formula; case; functional; remark; transition-state energy relative to that on the clean surface, both referenced to the gas phase [eV]
H2O2* dissociation to 2 OH* on Ir(111) pre-covered with 9.7 O atoms/nm²; surface cell area 1.03 nm²; optB88-vdW//rev-vdW-DF2; "the same calculation in rev-vdW-DF2 missed its lab check on clean surfaces' barriers; a structure isn't fully relaxed; the layer rearranges into a higher form than its reference, and a lower one may exist; the search may have missed a lower arrangement of the layer"; 0.39
reaction Al(C2H5)3* → Al(C2H5)2* + C2H5* on Al-terminated γ-TiAl(110) precovered with 7.3 Br per nm²; surface cell area 1.37 nm²; optB88-vdW//rev-vdW-DF2; "the same calculation in rev-vdW-DF2 missed its lab check on clean surfaces' barriers; the layer has a lower arrangement that the search missed; the saddle has no imaginary mode on a rigid slab; the surface itself rearranges; may include a further rebuilding of the surface; the saddle is mainly another motion than the bond's breaking; the clean surface's value is doubtful; it binds differently on the clean surface"; 0.04
the reaction AlH3(N(CH3)3)* → AlH3* + N(CH3)3* on Al/Ni-terminated NiAl(110) precovered with 1.2 iPr-dad per nm²; 1.64 nm² cell, iPr-dad: 1,4-diisopropyl-1,4-diazabutadiene; rev-vdW-DF2; "this method missed its lab check on clean surfaces' barriers; the barrier may be too high, as the path starts above the reactants' lowest state; the clean surface's cell may differ in width; the clean surface's value is doubtful"; 0.27
NH3* decomposition to NH2* and H* on the (321) face of molybdenum carrying 1.8 acetylacetonate groups per square nanometer; 1.67 nm² cell, acac: acetylacetonate; rev-vdW-DF2; "this method missed its lab check on clean surfaces' barriers; the layer has a lower arrangement that the search missed; the clean surface's cell may differ in width"; 0.04
the reaction Ta(CH3)3Cl2* → Ta(CH2)(CH3)2Cl2* + H* on Si-terminated TaSi2(10-12) precovered with 7.9 Cl per nm²; 1.53 nm² cell; rev-vdW-DF2; "this method missed its lab check on clean surfaces' barriers; the surface itself rearranges; counts from the reactant's rearranged layer; the top may be too high, as its layer is in a higher form than the reactant's; may include a further rebuilding of the surface; it binds differently on the clean surface"; 2.62
reaction Ru(MeCp)2* → Ru(MeCp)* + (MeCp)* on Ru(0001) precovered with 1.3 (MeCp) per nm²; surface cell area 1.59 nm²; rev-vdW-DF2; "this method missed its lab check on clean surfaces' barriers; the clean surface was searched harder than the layer; DFT didn't follow the whole path; the clean surface's value is doubtful"; 0.54
elementary step Si2Cl6(ads) → SiCl2SiCl3(ads) + Cl(ads) on CH2CHCH2-precovered (1.9 nm⁻²) δ-Ni2Si(100) with Ni termination, indexed in the b < a < c setting; surface cell area 1.05 nm²; r2SCAN+rVV10//rev-vdW-DF2; "the same calculation in rev-vdW-DF2 missed its lab check on clean surfaces' barriers; the saddle is mainly another motion than the bond's breaking; the clean surface's value is doubtful"; 0.07
reaction SiH3CH3* → CH3* + SiH3* on Si-terminated MnP-type RhSi(011) (axes b < a < c) precovered with 10.1 F per nm²; surface cell area 1.58 nm²; r2SCAN+rVV10//rev-vdW-DF2; "the same calculation in rev-vdW-DF2 missed its lab check on clean surfaces' barriers; the layer has a lower arrangement that the search missed; the saddle has no imaginary mode on a rigid slab; the surface itself rearranges; counts from the reactant's rearranged layer; the top may be too high, as its layer is in a higher form than the reactant's; may include a further rebuilding of the surface; it binds differently on the clean surface"; -0.48